DFT results

At the DFT-PBE level, Ti2SO3 [Amm2] (remark: doubtful: it includes the strain energy of another functional's geometry) shows an energy relative to the composition-weighted average of TiO2 and TiS2 in their P42/mnm forms of 106.9 meV per atom.

According to DFT-PBE, TiSO [Cmmm] (remark: doubtful: it includes the strain energy of another functional's geometry) has an energy relative to the composition-weighted average of TiO2 and TiS2 in their P42/mnm forms of 97.58 meV per atom.